Computed values

compound & space group & method & HSE06 electronic dielectric constant \\
\hline
ordered Cd₀.₅Zn₀.₅S₂C₂N₂ & C2 & HSE06, on the structure from r²SCAN & 2.25 \\
KBeBO3 & P63/m & HSE06, on the structure from r²SCAN+rVV10 & 2.38 \\
NaBeH3 & Cmcm & HSE06, on the structure from r²SCAN & 2.21 \\
NaAuS & Cmcm & HSE06, on the structure from r²SCAN+rVV10 & 4.90 \\
K3Ta3O6(BO3)2 & P-62m & HSE06, on the structure from r²SCAN & 3.64 \\
RbGaO2 & I-42d & HSE06, on the structure from r²SCAN & 2.93 \\
Cu₂ZnSiSe₄ & Pc & HSE06, on the structure from r²SCAN+rVV10 & 7.06 \\
NaB₂AsO₆ & R-3 & HSE06, on the structure from r²SCAN & 2.88 \\
MgCdSi2As4 & I-4 & HSE06, on the structure from r²SCAN+rVV10 & 9.44 \\
MgF₆ & I4/mmm & HSE06, on the structure from r²SCAN & 1.73 \\
OsAsP & Pmn2₁ & HSE06, on the structure from vdW-DF3-opt2 & 15.12 \\
NaOCN & R3m & HSE06, on the structure from r²SCAN & 2.12 \\
ScOI & Pmmn & HSE06, on the structure from r²SCAN+D4 & 4.24 \\
Na₃BO₃ & Cmc2₁ & HSE06, on the structure from r²SCAN & 2.28 \\
ordered KBr₀.₅Cl₂.₅ & P2₁/m & HSE06, on the structure from r²SCAN+rVV10 & 3.20 \\
Y₂CSe & R-3m & HSE06, on the structure from r²SCAN & 11.35 \\
Zn₂PO₄ & P-1 & HSE06, on the structure from r²SCAN & 2.86 \\
CsZnPS₄ & I-4 & HSE06, on the structure from r²SCAN+rVV10 & 3.73 \\
Tl₂MgF₄ & I4/mmm & HSE06, on the structure from r²SCAN & 3.19 \\
ZnAu₂Cl₄ & P4₂/nnm & HSE06, on the structure from r²SCAN+rVV10 & 3.66 \\
CsNb₂O₅(OH) & Cc & HSE06, on the structure from r²SCAN & 3.92 \\
CaSiF₆ & R-3 & HSE06, on the structure from r²SCAN & 1.85 \\
dolomite CaMg(CO₃)₂ & R-3 & HSE06, on the structure from r²SCAN & 2.59 \\
NaMgAl(CN₂)F₄ & Pnma & HSE06, on the structure from r²SCAN & 2.30 \\